Simulation summary

Crystal; Symmetry; Case; Theory; Result
BaZrSn2O7; C2; -; PBEsol; computed band gap 2.22 eV
tetragonal Hf5Te4; I4/m; Sn_Hf (13-fold site), 1/15 substitution; optPBE-vdW; electronic density of states near the Fermi level (within about 0.4 eV) 0.558 states/eV per atom
tetragonal UCu2Si2; P4/nmm; V_Si[0] (5-fold site), 30-atom supercell; PBEsol; "electronic density of states near the Fermi level (within about 0.4 eV) 1.433 states/eV per atom; spin polarization P close to the Fermi level 67.07 %; net spin magnetic moment per cell 12.22 Bohr magnetons; highest spin moment of any atom 1.860 Bohr magnetons"
beta-Ti3Au; Pm-3n; Ni substituting for Au, 25% Ni; HSE06; electronic density of states near the Fermi level (within about 0.4 eV) 0.713 states/eV per atom
trigonal Cd2Hg2SSe3; P3m1; V_S[0], relative to the pure elements, supercell of 32 atoms; MACE-MPA-0 (machine-learned potential); E_f 1.31 eV
La3Al2O7; I4/mmm; Pb substituting for Al, 1 in 8; PBEsol; ΔE_sub 7.44 eV
orthorhombic Ba2Pt3PdGa4; C222; Pd_Ga[0] (site 1 of 3), 30-atom supercell; HSE06; electronic density of states near the Fermi level (within about 0.4 eV) 0.413 states/eV per atom
monoclinic NaAuI3; C2/m; (010)-oriented surface, 8.1-Å-thick slab; PET-MAD-S 1.6+D3(BJ) (machine-learned potential); surface energy per unit area 0.19 J m-2
monoclinic In7GaAs4Sb4; Pm; Ge_As (site 1 of 4), 1/8 substitution; PET-OMat-S+D3(BJ) (machine-learned potential); ΔE_sub 0.64 eV
tetragonal HfNbSn; I4/mmm; -; PET-OMat-S (machine-learned potential); "VRH shear modulus G 32.64 GPa; isotropic Young's modulus in the Voigt–Reuss–Hill (VRH) scheme 90.00 GPa; C11 137.9 GPa; C12 128.0 GPa; C13 85.58 GPa; C33 247.8 GPa"
rhombohedral Mg2Zn3SSe4; R3m; (11-20)-oriented surface, 6.0-Å-thick slab; r²SCAN; IP 6.07 eV
trigonal Sr3NbAl2O9; P-3m1; V_Sr[0] (site 2 of 2), 45-atom supercell; HISS; electronic density of states near the Fermi level (within about 0.4 eV) 0.339 states/eV per atom